Crystal	System	Functional	Remark	Result
Al(CH₃)₂_ads + WOCl₄_ads → Al(CH₃)₂Cl_ads + WOCl₃_ads over W(110)	-	harmonic transition-state theory on rev-vdW-DF2	this method missed its lab check on barriers; the saddle is only one stage's, and another may be higher; the barrier may be too low, as DFT didn't follow the whole path; DFT didn't follow the whole path	log10 of the forward rate constant in s⁻¹ (200 °C, per site at unit coverages) 11.7; log10 of the forward rate constant in s⁻¹ (300 °C, per site at unit coverages) 11.6; log10 of the forward rate constant in s⁻¹ (400 °C, per site at unit coverages) 11.5; log10 of the backward rate constant in s⁻¹ (300 °C, per site at unit coverages) 4.1
dissociation of adsorbed CH₂CH into adsorbed C₂H₂ and H on the Al/Rh-terminated RhAl(110) surface	-	harmonic transition-state theory on rev-vdW-DF2	this method missed its lab check on barriers	log10 of the forward rate constant in s⁻¹ (200 °C) 6.7; log10 of the forward rate constant in s⁻¹ (300 °C) 7.8; log10 of the forward rate constant in s⁻¹ (400 °C) 8.6; log10 of the backward rate constant in s⁻¹ (300 °C, per site at unit coverages) 3.4
SiH₂Cl₂* → SiH₂Cl* + Cl* on the Si-terminated NbSi₂(101̄2) surface	-	harmonic transition-state theory on optB88-vdW//rev-vdW-DF2	the same calculation in rev-vdW-DF2 missed its lab check on barriers	log10 of the forward rate constant in s⁻¹ (200 °C) 9.8; log10 of the forward rate constant in s⁻¹ (300 °C) 10.3; log10 of the forward rate constant in s⁻¹ (400 °C) 10.6; log10 of the backward rate constant in s⁻¹ (300 °C, per site at unit coverages) 5.1; log10 of the reaction probability per collision from the gas (300 °C) -0.2
the reaction Ru(CH3NC(CH3)NCH2)(Me-amd)(CO)2* → Ru(Me-amd)(CO)2* + CH3NC(CH3)NCH2* on Ru/Si-terminated CsCl-type RuSi(110)	Me-amd: N,N'-dimethylacetamidinate	harmonic transition-state theory on optB88-vdW//rev-vdW-DF2	the same calculation in rev-vdW-DF2 missed its lab check on barriers	log10 of the forward rate constant in s⁻¹ (200 °C) 3.7; log10 of the forward rate constant in s⁻¹ (300 °C) 5.5; log10 of the forward rate constant in s⁻¹ (400 °C) 6.8; log10 of the backward rate constant in s⁻¹ (300 °C, per site at unit coverages) -2.2
C₂H₄(ads) → CH₂CH(ads) + H(ads) on Si-terminated RhSi(011) (MnP type, axes b < a < c)	-	harmonic transition-state theory on optB88-vdW//rev-vdW-DF2	the same calculation in rev-vdW-DF2 missed its lab check on barriers	log10 of the forward rate constant in s⁻¹ (200 °C) 3.5; log10 of the forward rate constant in s⁻¹ (300 °C) 5.1; log10 of the forward rate constant in s⁻¹ (400 °C) 6.3; log10 of the backward rate constant in s⁻¹ (300 °C, per site at unit coverages) 6.0; log10 of the reaction probability per collision from the gas (300 °C) -2.9
the reaction CCHCHCHC(C)CHC* → CCHC(C)CHCHCC* + H* on Ru(0001) precovered with 3.9 CO per nm²	1.02 nm² cell	harmonic transition-state theory on optB88-vdW//rev-vdW-DF2	the same calculation in rev-vdW-DF2 missed its lab check on clean surfaces' barriers; the barrier may be too high, as the path starts above the reactants' lowest state	log10 of the forward rate constant in s⁻¹ (200 °C) -2.5; log10 of the forward rate constant in s⁻¹ (300 °C) 0.3; log10 of the forward rate constant in s⁻¹ (400 °C) 2.3; log10 of the backward rate constant in s⁻¹ (300 °C, per site at unit coverages) 4.1
formation of HI* and OH* from H₂O* and I* on Si-terminated MoSi₂(101̄1) (hexagonal phase)	-	harmonic transition-state theory on r²SCAN+rVV10//rev-vdW-DF2	the same calculation in rev-vdW-DF2 missed its lab check on barriers; the surface itself rearranges	log10 of the forward rate constant in s⁻¹ (200 °C, per site at unit coverages) 4.8; log10 of the forward rate constant in s⁻¹ (300 °C, per site at unit coverages) 6.1; log10 of the forward rate constant in s⁻¹ (400 °C, per site at unit coverages) 7.0
reaction Cu(cyclo[CCH2CH2CHCHCH2CH2CH])(hfac)* → Cu(hfac)* + cyclo[CCH2CH2CHCHCH2CH2CH]* on Al-terminated θ-CuAl2(001)	hfac: hexafluoroacetylacetonate	harmonic transition-state theory on RPBE//rev-vdW-DF2	the surface itself rearranges; the saddle has no imaginary mode on a rigid slab	log10 of the forward rate constant in s⁻¹ (200 °C) 1.1; log10 of the forward rate constant in s⁻¹ (300 °C) 3.1; log10 of the forward rate constant in s⁻¹ (400 °C) 4.6
MoO(OH)Cl₂* → MoOCl₂* + OH* on Si-terminated Mo₃Si(110)	-	harmonic transition-state theory on RPBE//rev-vdW-DF2	-	log10 of the forward rate constant in s⁻¹ (200 °C) 9.8; log10 of the forward rate constant in s⁻¹ (300 °C) 10.4; log10 of the forward rate constant in s⁻¹ (400 °C) 10.8; log10 of the backward rate constant in s⁻¹ (300 °C, per site at unit coverages) 7.2
the reaction cyclo[CH(SiH3)CHCHCHCH]* → (Cp)* + SiH3* on Sc/Si-terminated ScSi(010) (axes c < a < b)	-	harmonic transition-state theory on r²SCAN+rVV10//rev-vdW-DF2	the same calculation in rev-vdW-DF2 missed its lab check on barriers; the program warned about an electronic state	log10 of the forward rate constant in s⁻¹ (200 °C) 8.7; log10 of the forward rate constant in s⁻¹ (300 °C) 9.5; log10 of the forward rate constant in s⁻¹ (400 °C) 10.1
the reaction AlCl2I* → AlCl2* + I* on Al-terminated γ-TiAl(110)	-	harmonic transition-state theory on r²SCAN+rVV10//rev-vdW-DF2	the same calculation in rev-vdW-DF2 missed its lab check on barriers; the saddle is mainly another motion than the bond's breaking; the slab's lower magnetic state isn't used	log10 of the forward rate constant in s⁻¹ (200 °C) 11.3; log10 of the forward rate constant in s⁻¹ (300 °C) 11.5; log10 of the forward rate constant in s⁻¹ (400 °C) 11.6; log10 of the backward rate constant in s⁻¹ (300 °C, per site at unit coverages) 11.3; log10 of the reaction probability per collision from the gas (300 °C) 0.0
dissociation of adsorbed MoO₂Br₂ into adsorbed MoOBr₂ and O on NH-precovered Mo(110) (10.7 NH per nm²)	1.12 nm² surface supercell	harmonic transition-state theory on rev-vdW-DF2	this method missed its lab check on clean surfaces' barriers; the layer rearranges into a higher form than its reference, and a lower one may exist; no saddle, and the path may rise further; may be too fast, as any rise to the separated fragments isn't counted	log10 of the forward rate constant in s⁻¹ (200 °C) 6.7; log10 of the forward rate constant in s⁻¹ (300 °C) 7.7; log10 of the forward rate constant in s⁻¹ (400 °C) 8.4; log10 of the reaction probability per collision from the gas (300 °C, if the layer doesn't block it) 0.0